First-principles data

Formula	Space group	System	Theory	Remark	Result
Ti9S10	Cm	-	DFT-r2SCAN	-	magnetic moment 0.00 μ_B/atom
K2PtTe2	Immm	-	DFT-r2SCAN	-	B_0 26 GPa
SrPdSe	Cmcm	-	DFT-r2SCAN	-	V/N 24.5 Å^3/atom
NbSeS	P321	-	rev-vdW-DF2	-	theoretical energy gap 0.00 eV
Sc2Te2Se	Immm	-	DFT-HSE06	-	theoretical energy gap 0.29 eV
YRhMoO6	P21/c	-	DFT-r2SCAN	-	magnetic moment 0.00 μ_B/atom
Mg7O6F2	P-3m1	-	DFT-r2SCAN	-	B_0 74 GPa
BaTeSe2	P-42_1m	-	r²SCAN+rVV10	-	V/N 29.6 Å^3/atom
Be7P3ON9	Pmc2_1	-	r²SCAN+rVV10	-	enthalpy of formation -1.40 eV/atom
KYCdSeS2	R3m	-	r²SCAN+rVV10	-	V/N 26.5 Å^3/atom
HoCuO2	P2_1/c	-	r²SCANh	-	V/N 13.5 Å^3/atom
BaIn2Te2	R-3m	-	optB86b-vdW	-	V/N 36.4 Å^3/atom
Zr3Ti3Mo4Te3Se7S10	P3	-	DFT-r2SCAN	-	enthalpy of formation -1.19 eV/atom
Cu27Se16	Pmm2	-	DFT-r2SCAN	-	theoretical energy gap 0.00 eV
BiVO3	P2_1/c	-	r²SCAN+U	-	density ρ 8.51 g/cm³; formation energy ΔE_cp relative to the most competing phases 57 meV atom⁻¹
YIrH6	R-3m	-	DFT-r2SCAN	-	magnetic moment 0.00 μ_B/atom
Rb7Al6Si6	I4/mmm	-	r²SCAN+rVV10	-	density ρ 2.65 g/cm³; formation energy ΔE_cp relative to the most competing phases 13 meV atom⁻¹; atomization energy per atom 3.12 eV/atom; DOS at the Fermi level 0.21 per eV per atom
NiZn10Si9P20	I-4	-	DFT-HSE06	-	theoretical energy gap 0.00 eV
Zr6Pd7Sn10	C222	-	DFT-r2SCAN	-	density ρ 8.15 g/cm³; formation energy ΔE_cp relative to the most competing phases 27 meV atom⁻¹; atomization energy per atom 4.84 eV/atom; DOS at the Fermi level 0.08 per eV per atom
YMnFeO4	C2/m	-	DFT-r2SCAN	-	V/N 12.6 Å^3/atom
portlandite (calcium hydroxide)	-	scheme: MBD-FI, parts: layers	HSE06 without dispersion (on r²SCAN+rVV10's structures)	-	exfoliation energy per unit area from dispersion-uncorrected HSE06 7.4 meV/Å^2
(210)-oriented Ni9As8 surface	Fm-3m	spin-unpolarized	r²SCAN+rVV10	perhaps lowered by a distortion	surface energy γ 1.31 J/m²
WP2O7	I-42d	-	DFT-r2SCAN	-	magnetic moment 0.00 μ_B/atom
(331)-oriented PtTlPb surface	F-43m	-	r²SCAN+rVV10	-	surface energy γ 0.77 J/m²